r2SCAN ΔSCF on r2SCAN+rVV10 geometries predicts that a surface Ti atom (bonded to 3 O and 3 N; 1.1 Å below the surface's top heavy atom; one of 12 alike) of TiN(111) slab capped by a complete O plane in place of the next N plane, with one O–H bond per three capping O atoms (remark: its lab check passed, but had no case like this; an idealized termination) has a core-level Ti 2p3/2 binding-energy shift (relative to the substrate's own line) of 0.31 eV, an initial-state part of the Ti 2p3/2 shift (relative to the substrate's own line) of 0.43 eV and a final-state (screening) part of the Ti 2p3/2 shift (relative to the substrate's own line) of -0.12 eV.
RPBE ΔSCF on r2SCAN+rVV10 geometries predicts that a surface Ti atom (bonded to H and 7 Si, and to Si of the adsorbate; level with the adsorbate-free surface's top heavy atom) beside reacted Si2H6 (split into 2 × SiH3 (on Si and Ti)) on clean C54-TiSi<sub>2</sub>(001) slab (adsorbate coverage of 0.64 per nm²) (remark: its lab check passed, but had no case like this; the thin slab distorts; the surface is metastable, as it has a lower form; other products may be lower) has a core-level Ti 2p3/2 binding-energy shift (relative to the substrate's own line) of 0.52 eV.